Calculated properties

Q: What does PET-OMAD-S (machine-learned potential) give for Mg2O3S3ScW in P1, triclinic?
A: The bulk modulus is 94 GPa.

Task: estimate the rVV10 result for CuAgS4O10 in P-1 (on the lattice of CuAgSe4O10).
Answer: largest spin moment on one atom 0.321 μB

Q: What does PET-MAD-S 1.6 (machine-learned potential) give for Pb5Se4Te in R-3m?
A: The shear modulus (Hill average) is 21.87 GPa, the Young's modulus (Hill average) is 56.50 GPa, the elastic constant C11 is 72.95 GPa, the elastic constant C12 is 25.57 GPa, the elastic constant C13 is 37.14 GPa and the elastic constant C33 is 61.78 GPa.

Task: estimate the HSE06 result for marcasite-type N2Ru (+4.5% axial strain in the [001] direction).
Answer: volume 9 Å³ per atom